Relaxed structures from a DFT study of MoCl5 adsorbed on bare Ni(111)

They can include metastable forms and reference structures, such as a clean host or a free molecule. Learned potentials proposed many of the starting structures, and made any amorphous part.

A slab (Cl5MoNi64, net moment 51.7 μB), relaxed in r2SCAN+rVV10 with the first 32 atoms held:
70
Lattice="9.8011 0 0 -4.9006 8.488 0 0 0 27" pbc="T T F"
Ni 0 1.415 5
Ni 2.45 1.415 5
Ni 4.901 1.415 5
Ni 7.351 1.415 5
Ni -1.225 3.537 5
Ni 1.225 3.537 5
Ni 3.675 3.537 5
Ni 6.126 3.537 5
Ni -2.45 5.659 5
Ni 0 5.659 5
Ni 2.45 5.659 5
Ni 4.901 5.659 5
Ni -3.675 7.781 5
Ni -1.225 7.781 5
Ni 1.225 7.781 5
Ni 3.675 7.781 5
Ni 1.225 0.707 7.001
Ni 3.675 0.707 7.001
Ni 6.126 0.707 7.001
Ni 8.576 0.707 7.001
Ni 0 2.829 7.001
Ni 2.45 2.829 7.001
Ni 4.901 2.829 7.001
Ni 7.351 2.829 7.001
Ni -1.225 4.951 7.001
Ni 1.225 4.951 7.001
Ni 3.675 4.951 7.001
Ni 6.126 4.951 7.001
Ni -2.45 7.073 7.001
Ni 0 7.073 7.001
Ni 2.45 7.073 7.001
Ni 4.901 7.073 7.001
Ni 0.01 0.002 8.983
Ni 2.472 0 8.993
Ni -1.192 2.117 9.027
Ni 1.237 2.105 8.959
Ni 3.671 2.124 9.041
Ni 6.139 2.117 8.983
Ni -2.433 4.231 8.99
Ni -0.007 4.248 9.008
Ni 2.47 4.241 8.959
Ni 4.911 4.225 8.992
Ni 1.246 6.339 9.026
Ni -3.666 6.36 9.002
Ni -1.206 6.356 8.99
Ni 3.678 6.356 8.983
Ni 0.01 8.479 8.983
Ni 2.461 8.481 8.999
Ni 1.243 3.526 10.843
Ni 0.024 1.393 11.021
Ni 2.474 1.405 11.04
Ni 4.922 1.402 10.976
Ni 7.355 1.385 10.98
Ni 3.695 3.519 11.04
Ni 6.135 3.522 10.958
Ni 2.481 5.647 11.022
Ni -2.455 5.661 10.96
Ni 4.944 5.664 10.959
Ni -3.659 7.74 10.96
Ni -1.208 7.779 10.958
Ni 1.252 7.79 10.981
Ni 3.684 7.775 10.955
Ni -1.236 3.519 11.075
Ni 0.01 5.676 11.074
Cl 1.24 1.329 13.022
Cl 3.143 4.623 13.023
Mo 0.661 3.861 13.109
Cl -1.685 3.253 13.281
Cl 0.021 6.198 13.28
Cl 1.065 3.622 15.386

A slab (Cl5MoNi64, net moment 51.9 μB), relaxed in r2SCAN+rVV10 with the first 32 atoms held:
70
Lattice="9.8011 0 0 -4.9006 8.488 0 0 0 27" pbc="T T F"
Ni 0 1.415 5
Ni 2.45 1.415 5
Ni 4.901 1.415 5
Ni 7.351 1.415 5
Ni -1.225 3.537 5
Ni 1.225 3.537 5
Ni 3.675 3.537 5
Ni 6.126 3.537 5
Ni -2.45 5.659 5
Ni 0 5.659 5
Ni 2.45 5.659 5
Ni 4.901 5.659 5
Ni -3.675 7.781 5
Ni -1.225 7.781 5
Ni 1.225 7.781 5
Ni 3.675 7.781 5
Ni 1.225 0.707 7.001
Ni 3.675 0.707 7.001
Ni 6.126 0.707 7.001
Ni 8.576 0.707 7.001
Ni 0 2.829 7.001
Ni 2.45 2.829 7.001
Ni 4.901 2.829 7.001
Ni 7.351 2.829 7.001
Ni -1.225 4.951 7.001
Ni 1.225 4.951 7.001
Ni 3.675 4.951 7.001
Ni 6.126 4.951 7.001
Ni -2.45 7.073 7.001
Ni 0 7.073 7.001
Ni 2.45 7.073 7.001
Ni 4.901 7.073 7.001
Ni -1.214 2.111 9.001
Ni 1.247 2.119 8.996
Ni 3.687 2.096 9.043
Ni 6.126 2.119 8.995
Ni -2.44 4.246 8.99
Ni 0.013 4.246 8.988
Ni 2.457 4.238 8.984
Ni 4.914 4.238 8.982
Ni -1.213 6.335 9.008
Ni -3.654 6.377 9.026
Ni 1.226 6.377 9.026
Ni 3.686 6.357 9.003
Ni -4.883 8.476 8.984
Ni -2.446 8.486 8.959
Ni 0.018 8.486 8.959
Ni 2.454 8.474 8.981
Ni -1.21 7.767 10.842
Ni -0.008 1.416 10.961
Ni 2.469 1.403 11.043
Ni 4.912 1.407 11.041
Ni 7.395 1.416 10.959
Ni -1.209 3.498 10.956
Ni 1.251 3.52 10.958
Ni 3.692 3.531 10.976
Ni 6.134 3.521 10.956
Ni 2.489 5.643 10.983
Ni 4.895 5.645 10.982
Ni -3.668 7.787 11.021
Ni 1.249 7.781 11.019
Ni 3.693 7.759 10.958
Ni -2.455 5.628 11.071
Ni 0.037 5.626 11.071
Cl 1.823 0.366 13.037
Cl 5.595 0.378 13.02
Mo -1.191 7.087 13.117
Cl -2.906 5.371 13.273
Cl 0.51 5.351 13.27
Cl -1.174 7.53 15.4

A slab (Cl5MoNi64, net moment 40.1 μB), relaxed in rev-vdW-DF2 with the first 32 atoms held:
70
Lattice="9.8913 0 0 -4.9457 8.5661 0 0 0 27.2484" pbc="T T F"
Ni 0 1.428 5.046
Ni 2.472 1.428 5.046
Ni 4.946 1.428 5.046
Ni 7.419 1.428 5.046
Ni -1.236 3.57 5.046
Ni 1.236 3.57 5.046
Ni 3.709 3.57 5.046
Ni 6.182 3.57 5.046
Ni -2.473 5.711 5.046
Ni 0 5.711 5.046
Ni 2.473 5.711 5.046
Ni 4.946 5.711 5.046
Ni -3.709 7.853 5.046
Ni -1.236 7.853 5.046
Ni 1.236 7.853 5.046
Ni 3.709 7.853 5.046
Ni 1.236 0.714 7.065
Ni 3.709 0.714 7.065
Ni 6.182 0.714 7.065
Ni 8.655 0.714 7.065
Ni 0 2.855 7.065
Ni 2.472 2.855 7.065
Ni 4.946 2.855 7.065
Ni 7.419 2.855 7.065
Ni -1.236 4.997 7.065
Ni 1.236 4.997 7.065
Ni 3.709 4.997 7.065
Ni 6.182 4.997 7.065
Ni -2.473 7.138 7.065
Ni 0 7.138 7.065
Ni 2.473 7.138 7.065
Ni 4.946 7.138 7.065
Ni -1.233 2.139 9.063
Ni 1.246 2.135 9.058
Ni 6.193 2.142 9.082
Ni 3.718 2.151 9.094
Ni 0.003 4.281 9.063
Ni 2.49 4.284 9.077
Ni 4.961 4.258 9.072
Ni 7.408 4.288 9.12
Ni -3.68 6.423 9.072
Ni -1.232 6.414 9.082
Ni 1.255 6.41 9.099
Ni 3.701 6.429 9.052
Ni -2.477 8.553 9.094
Ni 0.009 8.56 9.073
Ni 2.494 8.556 9.099
Ni 4.953 8.55 9.077
Ni 0.011 1.452 11.042
Ni 1.221 3.547 11.042
Ni 4.951 5.707 10.959
Ni 2.482 1.422 11.056
Ni 4.95 1.398 11.063
Ni 7.435 1.414 11.06
Ni -1.201 3.548 11.051
Ni 3.689 3.54 11.135
Ni 0.02 5.703 11.061
Ni 2.468 5.702 11.137
Ni 1.244 7.847 11.069
Ni -3.694 7.884 11.135
Ni -1.209 7.862 11.063
Ni 3.714 7.86 11.137
Ni 6.19 3.539 11.204
Ni -2.443 5.718 11.204
Cl 3.2 4.659 13.1
Mo 5.665 5.295 13.15
Cl 4.983 7.748 13.1
Cl 6.262 2.971 13.368
Cl -1.915 5.941 13.367
Cl 5.322 5.493 15.45

A slab (Cl5MoNi64, net moment 41.6 μB), relaxed in vdW-DF2 with the first 32 atoms held:
70
Lattice="10.2343 0 0 -5.1172 8.8632 0 0 0 28.1934" pbc="T T F"
Ni 0 1.478 5.221
Ni 2.558 1.478 5.221
Ni 5.118 1.478 5.221
Ni 7.676 1.478 5.221
Ni -1.279 3.693 5.221
Ni 1.279 3.693 5.221
Ni 3.837 3.693 5.221
Ni 6.397 3.693 5.221
Ni -2.558 5.909 5.221
Ni 0 5.909 5.221
Ni 2.558 5.909 5.221
Ni 5.118 5.909 5.221
Ni -3.837 8.125 5.221
Ni -1.279 8.125 5.221
Ni 1.279 8.125 5.221
Ni 3.837 8.125 5.221
Ni 1.279 0.738 7.31
Ni 3.837 0.738 7.31
Ni 6.397 0.738 7.31
Ni 8.955 0.738 7.31
Ni 0 2.954 7.31
Ni 2.558 2.954 7.31
Ni 5.118 2.954 7.31
Ni 7.676 2.954 7.31
Ni -1.279 5.17 7.31
Ni 1.279 5.17 7.31
Ni 3.837 5.17 7.31
Ni 6.397 5.17 7.31
Ni -2.558 7.386 7.31
Ni 0 7.386 7.31
Ni 2.558 7.386 7.31
Ni 5.118 7.386 7.31
Ni 1.286 2.212 9.363
Ni 3.845 2.233 9.406
Ni 6.403 2.225 9.396
Ni 8.951 2.218 9.367
Ni -0.004 4.433 9.367
Ni 2.574 4.436 9.383
Ni 5.13 4.415 9.406
Ni -3.817 6.644 9.406
Ni -1.284 6.637 9.396
Ni 1.303 6.633 9.413
Ni 3.836 6.649 9.381
Ni -2.57 8.848 9.406
Ni 2.583 8.849 9.413
Ni 5.121 8.848 9.383
Ni 0.007 8.859 9.377
Ni 7.653 4.444 9.456
Ni 5.113 1.444 11.432
Ni 0.001 1.517 11.406
Ni 2.56 1.476 11.429
Ni 7.686 1.463 11.424
Ni -1.253 3.678 11.428
Ni 1.245 3.672 11.406
Ni 0.017 5.907 11.424
Ni 5.139 5.896 11.384
Ni -1.253 8.145 11.433
Ni 1.277 8.126 11.448
Ni 3.8 3.659 11.509
Ni 2.54 5.907 11.523
Ni 3.83 8.141 11.522
Ni -3.828 8.174 11.509
Ni 6.405 3.646 11.622
Ni -2.514 5.925 11.621
Cl 3.233 4.821 13.61
Cl 5.117 8.085 13.61
Mo 5.769 5.532 13.742
Cl 6.388 3.162 13.933
Cl -2.102 6.181 13.932
Cl 5.333 5.786 16.058
